BaSrLi2P2 in P-3m1 by RPA@r2SCAN => heat of formation -1.13 eV/atom
Rb2PbCl4 in C2/m by PBEsol => heat of formation -1.64 eV/atom
Y2CoMoO6 in R-3 by PBEsol (remark: not the ground state; without LO-TO splitting) => highest Γ-point phonon frequency 606 cm-1
Nb2MnAu9 in P4/mmm by HSE06 (remark: doubtful) => volume per atom 17.8 Å³ per atom
Co7Ni2 in P-31m by MEAM (force field) => volume per atom 11.0 Å³ per atom
BaTa2S6 in C2/m, +2% equibiaxial strain in (100) by PBEsol => harmonic average of the effective mass of holes over crystal directions 0.490 m0, total energy per atom referenced to zero strain 4.094 meV per atom, ⟨σ∥⟩ (tension positive) 1.354 GPa
Rn in P63/mmc by PET-MAD-S 1.6+D3(BJ) (machine-learned potential) => volume per atom 66.4 Å³ per atom
MgCd3Ga5 in Fmm2 by HSE06 => volume per atom 20.0 Å³ per atom
Ta4ZnPbC2 in P-6m2 by vdW-DF => computed E_gap 0.00 eV
RuO4 in C2/c, -1% equibiaxial strain in (001) by PET-MAD-S 1.6+D3(BJ) (machine-learned potential) => volume per atom 15.0 Å³ per atom
Mg2YTaO6 in R3 by r2SCAN => elastic stiffness constant C33 233.3 GPa, elastic stiffness constant C44 83.00 GPa, νH 0.270, speed of sound (longitudinal, polycrystalline) 6.630 km/s, shear sound speed (polycrystalline) 3.723 km/s, ΘD (elastic) 545.0 K
WSn3Se8 in P2/m by LDA => D(E) averaged from about 0.4 eV below to about 0.4 eV above EF 0.325 states/eV per atom